Computed values

compound	symmetry	method	result
cubic Mg₆SnSiNF	F-43m, cubic	PET-MAD-S 1.6 (machine-learned potential)	Hill-averaged shear modulus GH 43.52 GPa; Young's modulus (Voigt–Reuss–Hill average) 108.4 GPa; elastic stiffness coefficient c11 131.6 GPa; elastic stiffness coefficient c12 40.52 GPa; elastic stiffness coefficient c44 42.22 GPa; Voigt-Reuss-Hill Poisson ratio ν_VRH 0.245
tetragonal FeCo₂Al₄	I4/mmm, tetragonal	MACE-MPA-0 (machine-learned potential)	Hill-averaged shear modulus GH 92.01 GPa; Young's modulus (Voigt–Reuss–Hill average) 229.1 GPa; elastic stiffness coefficient c11 260.8 GPa; elastic stiffness coefficient c12 96.07 GPa; elastic stiffness coefficient c13 98.31 GPa; elastic stiffness coefficient c33 240.9 GPa
tetragonal ZnSc₂Zr	P4/mmm, tetragonal	SevenNet-l3i5 (machine-learned potential)	Hill-averaged shear modulus GH 22.92 GPa; Young's modulus (Voigt–Reuss–Hill average) 61.38 GPa; elastic stiffness coefficient c11 94.40 GPa; elastic stiffness coefficient c12 42.41 GPa; elastic stiffness coefficient c13 53.58 GPa; elastic stiffness coefficient c33 83.12 GPa
orthorhombic Cr₃Fe₅	Cmmm, orthorhombic	PET-OMat-S (machine-learned potential)	Hill-averaged shear modulus GH 85.82 GPa; Young's modulus (Voigt–Reuss–Hill average) 206.3 GPa; Voigt-Reuss-Hill Poisson ratio ν_VRH 0.202; vL (polycrystal) 5.276 km/s; aggregate shear-wave velocity VS 3.225 km/s; Debye temperature from elastic constants 477.5 K